4H-silicon carbide, Be-for-Si substitution next to F at an interstitial site, 4H polytype, charge 0, spin 1/2, on the hexagonal site of Si, about Cs symmetry, nucleus: Si with 4 C at 1.88 to 1.89 Å, 4.54 Å from the atom with the most spin / DD-PBE0 on HSE06 geometries (remark: the isotropic part lacks core polarization) / ²⁹Si isotropic hf coupling (A$_{xx}$ + A$_{yy}$ + A$_{zz}$)/3 -8.18 MHz / b(²⁹Si) (A∥ = a + 2b) -1.74 MHz